Simulation summary

diamond cubic Si, rhodium substitutional, 1 × 10²⁰ cm⁻³ neutral defects, each with 1 unpaired spin | r²SCAN + T-matrix and Boltzmann transport (remark: this method missed its lab check; leaves out scattering by the defect's spin or reorientation; rough, as its electronic state depends on the k-points) | lattice thermal conductivity at 300 K (with only the defect's mass change) 83.3 W/(m K) | lattice thermal conductivity at 300 K (with only the defect's force-constant change) 60.6 W/(m K)
B4 OZn, manganese dopant on a zinc site, charge q = 0, 2S = 5, n_def = 1×10²⁰ cm⁻³, direction-averaged | r²SCAN + T-matrix and Boltzmann transport (remark: this method missed its lab check; leaves out scattering by the defect's spin or reorientation) | lattice thermal conductivity at 300 K (with only the defect's mass change) 47.7 W/(m K) | lattice thermal conductivity at 300 K (with only the defect's force-constant change) 44.6 W/(m K)
3C-CSi, lithium dopant on a silicon site, charge state -1, 2 unpaired electrons, free-carrier scattering neglected | HSE06 (partly with r²SCAN force constants) + T-matrix and Boltzmann transport (remark: the same calculation in r2SCAN missed its lab check on dopants that give free carriers; the defect's scattering is probably a little low; leaves out scattering by the defect's spin or reorientation; may not be converged in the phonon mesh; rough, as its electronic state depends on the k-points) | lattice thermal conductivity at 300 K (1e17 defects/cm³) 540 W/(m K) | lattice thermal conductivity at 300 K (1e18 defects/cm³) 528 W/(m K) | lattice thermal conductivity at 300 K (1e19 defects/cm³) 446 W/(m K) | lattice thermal conductivity at 300 K (1e20 defects/cm³) 242 W/(m K) | lattice thermal conductivity at 300 K (1e21 defects/cm³) 92.6 W/(m K)
zinc-blende GeSi, rhodium dopant on a silicon site, ordered host, defect in charge state 0, spin 2S = 1 | PBEsol (partly with r²SCAN force constants) + T-matrix and Boltzmann transport (remark: the same calculation in r2SCAN missed its lab check; leaves out scattering by the defect's spin or reorientation; rough, as it's largely extrapolated to long waves; rough, as its electronic state depends on the k-points; the real, disordered material conducts heat much less well) | lattice thermal conductivity at 300 K (1e21 defects/cm³) 8.64 W/(m K)
beta-Ga2O3 (space group C2/m, No. 12), interstitial arsenic, q = +5, without phonon-carrier scattering, orientational average | r²SCAN + T-matrix and Boltzmann transport (remark: this method missed its lab check on dopants that give free carriers; the defect's scattering is probably a little low) | lattice thermal conductivity at 300 K (1e17 defects/cm³) 18.7 W/(m K) | lattice thermal conductivity at 300 K (1e18 defects/cm³) 18.5 W/(m K) | lattice thermal conductivity at 300 K (1e19 defects/cm³) 17.1 W/(m K) | lattice thermal conductivity at 300 K (1e20 defects/cm³) 11.6 W/(m K) | lattice thermal conductivity at 300 K (1e21 defects/cm³) 5.70 W/(m K)
GaInO4Zn (space group R3m, No. 160), antimony dopant on a zinc site, ordered model, q = +2, 1 unpaired electron(s), no phonon–free-carrier scattering, 1×10²⁰ cm⁻³ defects, direction-averaged | r²SCAN + T-matrix and Boltzmann transport (remark: this method missed its lab check on dopants that give free carriers; leaves out scattering by the defect's spin or reorientation; the real, disordered material conducts heat much less well) | lattice thermal conductivity at 300 K (with only the defect's mass change) 21.4 W/(m K)
wurtzite GaN (space group P63mc), interstitial Al, charge +1, no free-carrier scattering, 1e20 defects/cm³, averaged over directions | PBEsol (partly with r²SCAN force constants) + T-matrix and Boltzmann transport (remark: the same calculation in r2SCAN missed its lab check on dopants that give free carriers; the defect's scattering is probably a little low; rough, as an atom is too loosely held to be harmonic) | lattice thermal conductivity at 300 K (with only the defect's force-constant change, as if it had no mass) 81.6 W/(m K)
diamond-cubic Ge (space group Fd-3m, No. 227), interstitial chromium, q = +1, S = 5/2, without phonon–carrier scattering, n_def = 1×10²⁰ cm⁻³ | r²SCAN + T-matrix and Boltzmann transport (remark: this method missed its lab check on dopants that give free carriers; leaves out scattering by the defect's spin or reorientation) | lattice thermal conductivity at 300 K (with only the defect's force-constant change, as if it had no mass) 44.3 W/(m K)
β-N4Si3, rhodium dopant on a silicon site, charge state +1, free-carrier scattering neglected, defect concentration 1 × 10²⁰ cm⁻³, directionally averaged | r²SCAN + T-matrix and Boltzmann transport (remark: this method missed its lab check on dopants that give free carriers; the defect's scattering is probably a little low; may not be converged in the phonon mesh; this method makes the pure crystal's conductivity far too high) | lattice thermal conductivity at 300 K (with only the defect's force-constant change) 87.5 W/(m K)
monoclinic HfO2 (space group P21/c, No. 14), iron dopant on a hafnium site, defect conc. 1E20/cm3, q = -2, 4 unpaired e⁻, directional avg., excl. free-carrier scattering | r²SCAN + T-matrix and Boltzmann transport (remark: this method missed its lab check on dopants that give free carriers; leaves out scattering by the defect's spin or reorientation; the host's anharmonic force constants fit less well than usual) | lattice thermal conductivity at 300 K (with only the defect's mass change) 12.4 W/(m K)
bixbyite In2O3 (space group Ia-3, No. 206), bismuth dopant on an indium site, In(C2) site, q = +2, without phonon-carrier scattering, n_def = 1e20 cm⁻³ | PBEsol (partly with r²SCAN force constants) + T-matrix and Boltzmann transport (remark: the same calculation in r2SCAN missed its lab check on dopants that give free carriers; the defect's scattering is probably a little low) | lattice thermal conductivity at 300 K (with only the defect's force-constant change) 12.2 W/(m K)
zinc-blende TeZn, vacancy on Zn's site, q = -2, defect density 1×10²⁰ cm⁻³, without phonon-carrier scattering | r²SCAN + T-matrix and Boltzmann transport (remark: this method missed its lab check on dopants that give free carriers; the defect's scattering is probably a little low; a lower structure may have been missed; this charge state may not be the stable one) | lattice thermal conductivity at 300 K (free paths limited by boundaries to 20 nm) 2.32 W/(m K) | lattice thermal conductivity at 300 K (free paths limited by boundaries to 100 nm) 4.22 W/(m K) | lattice thermal conductivity at 300 K (free paths limited by boundaries to 1000 nm) 7.49 W/(m K)
cubic diamond (C), tungsten substitutional, q = -1, 1 unpaired spin, without phonon-carrier scattering | PBEsol (partly with r²SCAN force constants) + T-matrix and Boltzmann transport (remark: the same calculation in r2SCAN missed its lab check on dopants that give free carriers; leaves out scattering by the defect's spin or reorientation; rough, as it's largely extrapolated to long waves; rough, as its electronic state depends on the k-points; rough, as its distortion may be an artifact of one k-point; the force constants are rough; sensitive to a small gap between the defect's levels) | lattice thermal conductivity at 300 K (1e21 defects/cm³) 66.7 W/(m K)
α-Al2O3 (space group R-3c), Se on O's site, charge +4, Se relaxed off the site, like an interstitial beside a vacancy, no free-carrier scattering, 1e20 defects/cm³, averaged over directions | HSE06 (partly with r²SCAN force constants) + T-matrix and Boltzmann transport (remark: the same calculation in r2SCAN missed its lab check on dopants that give free carriers; the defect's scattering is probably a little low) | lattice thermal conductivity at 300 K (with only the defect's force-constant change) 24.4 W/(m K)
cassiterite (O2Sn), lanthanum dopant on a tin site, q = -1, defect density 1×10²⁰ cm⁻³, without phonon-carrier scattering | r²SCAN + T-matrix and Boltzmann transport (remark: this method missed its lab check on dopants that give free carriers; the defect's scattering is probably a little low) | lattice thermal conductivity at 300 K (perpendicular to c) 26.7 W/(m K) | lattice thermal conductivity at 300 K (along c) 37.4 W/(m K)
2H-AlN, carbon dopant on a nitrogen site, 1×10²⁰ cm⁻³ defects in the +5 charge state, C displaced on relaxation into an interstitial–vacancy-like pair, without phonon–carrier scattering | HSE06 (partly with r²SCAN force constants) + T-matrix and Boltzmann transport (remark: the same calculation in r2SCAN missed its lab check on dopants that give free carriers; the defect's scattering is probably a little low; the force constants are rough) | lattice thermal conductivity at 300 K (perpendicular to c) 96.1 W/(m K) | lattice thermal conductivity at 300 K (along c) 95.9 W/(m K)
zinc-blende AsIn, lanthanum dopant on an indium site, neutral, defect concentration 1 × 10²⁰ cm⁻³ | HSE06 (partly with r²SCAN force constants) + T-matrix and Boltzmann transport (remark: the same calculation in r2SCAN missed its lab check; from a small supercell, whose images affect the defect strongly) | lattice thermal conductivity at 300 K (with only the defect's mass change) 26.1 W/(m K) | lattice thermal conductivity at 300 K (with only the defect's force-constant change) 11.5 W/(m K)
AlSb (space group F-43m), C on Al's site, charge -1, no free-carrier scattering, 1e20 defects/cm³ | r²SCAN + T-matrix and Boltzmann transport (remark: this method missed its lab check on dopants that give free carriers; the defect's scattering is probably a little low) | lattice thermal conductivity at 300 K (with only the defect's force-constant change) 32.0 W/(m K)
MgO (space group Fm-3m), interstitial Zn, neutral, 1e20 defects/cm³ | r²SCAN + T-matrix and Boltzmann transport (remark: this method missed its lab check) | lattice thermal conductivity at 300 K (free paths limited by boundaries to 20 nm) 13.1 W/(m K) | lattice thermal conductivity at 300 K (free paths limited by boundaries to 100 nm) 18.3 W/(m K) | lattice thermal conductivity at 300 K (free paths limited by boundaries to 1000 nm) 23.1 W/(m K)